Simulation summary

Crystal; Symmetry; Case; Theory; Index of refraction of the film at 193 nm; Im(ñ) of the film at 193 nm
La2In; P63/mmc; gap: HSE06, wavelength: 193, period: 100, width: 30, height: 150; PBEsol, with independent particles; 0.94; 1.96
Cu₅V₂O₁₀; P2₁/c; gap: own, wavelength: 193, period: 100, width: 30, height: 150; r2SCAN+U, with independent particles; 1.55; 1.13
Ca₂PdGa₇; P4̄m2; gap: HSE06, wavelength: 193, period: 100, width: 30, height: 150; PBEsol, with independent particles; 0.75; 2.11
Mg4Co3Al2Sn3O16; Cm; gap: HSE06, wavelength: 193, period: 100, width: 30, height: 150; r2SCAN+U with the gap of HSE06, with independent particles; 2.15; 0.35
LiCaMgSiN3; C2/m; gap: G0W0, wavelength: 193, period: 100, width: 30, height: 150; r2SCAN with the gap of G₀W₀@r2SCAN, with independent particles; 2.73; 0.52
Co₂₄Pt₅; I4̄3m; gap: HSE06, wavelength: 193, period: 100, width: 30, height: 150; PBEsol, with independent particles; 1.19; 1.68
ScSbO₄; Cmmm; gap: G0W0, wavelength: 193, period: 100, width: 30, height: 150; r2SCAN+rVV10 with the gap of G₀W₀@r2SCAN, with independent particles; 2.29; 0.16
Ba₂UN₃; C2/c; gap: HSE06, wavelength: 193, period: 100, width: 30, height: 150; r2SCAN, with independent particles; 2.15; 1.23
In₂GaAs₃; I4̄m2; gap: G0W0, wavelength: 193, period: 100, width: 30, height: 150; r2SCAN+rVV10 with the gap of G₀W₀@r2SCAN, with independent particles; 1.51; 2.65
MgCuAs; P4/nmm; gap: own, wavelength: 193, period: 100, width: 30, height: 150; r2SCAN, with independent particles; 1.42; 2.55
A15 V₃Ge; Pm3̄n; gap: HSE06, wavelength: 193, period: 100, width: 30, height: 150; r2SCAN, with independent particles; 1.81; 2.14
rock salt indium monotelluride; -; gap: HSE06, wavelength: 193, period: 100, width: 30, height: 150; PBEsol, with independent particles; 1.22; 2.17